First-principles data

1. Sb5Ga2N7 (R3m): PET-OMat-S (machine-learned potential) (remark: doubtful: it relaxed to a cell whose proportions differ from the given one's by over 8%) E$_{f}$ 0.39 eV atom⁻¹
2. orthorhombic GeSe$_{4}$Ti (Cmmm, No. 65): SevenNet-0 (machine-learned potential) E$_{f}$ -0.52 eV atom⁻¹
3. orthorhombic HfN$_{2}$V (Pmmn, No. 59): vdW-DF-C09 E$_{f}$ -1.83 eV atom⁻¹
4. rhombohedral Al$_{2}$GaIn$_{4}$P$_{7}$ (R3m, No. 160): LDA E$_{f}$ -0.32 eV atom⁻¹
5. rhombohedral CdO$_{6}$Rb$_{2}$Se$_{2}$ (R$\bar{3}$m, No. 166): PBE E$_{f}$ -1.28 eV atom⁻¹
6. hexagonal CdGeNi$_{4}$ (P$\bar{6}$m2, No. 187): LAK (remark: doubtful: it includes the strain energy of another functional's geometry) E$_{f}$ 0.16 eV atom⁻¹
7. trigonal C$_{2}$Mo$_{3}$N$_{4}$Ti$_{3}$ (P$\bar{3}$m1, No. 164): r2SCAN E$_{f}$ -0.70 eV atom⁻¹
8. ZrTi2N3 (C2/c): LAK (remark: doubtful: it includes the strain energy of another functional's geometry) E$_{f}$ -1.76 eV atom⁻¹
9. rhombohedral BiLiO$_{2}$ (R$\bar{3}$m, No. 166): SevenNet-l3i5 (machine-learned potential) E$_{f}$ -1.33 eV atom⁻¹
10. YAlO3 (R32): AM05 (remark: doubtful: it includes the strain energy of another functional's geometry) E$_{f}$ -3.23 eV atom⁻¹ [measured: YAlO3 (perovskite, Pnma): formation enthalpy -1813.4 kJ/mol (298 K)]
11. monoclinic Si$_{2}$Sn (Cm, No. 8): PET-MAD-S 1.6 (machine-learned potential) E$_{f}$ 0.14 eV atom⁻¹
12. tetragonal FeNi$_{3}$ (I4/mmm, No. 139): PBE E$_{f}$ -0.08 eV atom⁻¹